Simulation summary

| compound | space group | case | method | remark | result |
|---|---|---|---|---|---|
| greenockite (CdS) | - | Si_{i}, chemical potentials referenced to the elemental phases | HSE06 hybrid DFT | a lower state may be missing; not checked against measurements | defect formation energy at mid-gap 2.28 eV; ground-state defect charge for E_F − E_V = E_g/2 2 e; E_form at the VBM (q = +2) 0.05 eV; E_form at the VBM (q = 0) 3.83 eV |
| monoclinic ZrO2 | - | Se_{O}, 4e site, 3×Zr + 1×O coordination, d_avg = 2.21 Å, μ_i = μ_i(pure element) | HSE06 hybrid DFT | not checked against measurements | defect formation energy at mid-gap 6.18 eV; ground-state defect charge for E_F − E_V = E_g/2 0.00 e; E_form at the VBM (q = +4) -2.20 eV; E_form at the VBM (q = +2) 1.35 eV; E_form at the VBM (q = 0) 6.18 eV |
| tetragonal MgF2 | - | S_{F}, chemical potentials referenced to the elemental phases | r2SCAN with HSE06 band edges | not checked against measurements | defect formation energy at mid-gap 7.32 eV; ground-state defect charge for E_F − E_V = E_g/2 0.00 e |
| 2H-MoSe2 | P63/mmc | Hf on Mo's site, with the pure elements as reservoirs | rev-vdW-DF2 with HSE06 band edges | not checked against measurements | defect formation energy at mid-gap -0.95 eV; ground-state defect charge for E_F − E_V = E_g/2 -2 e |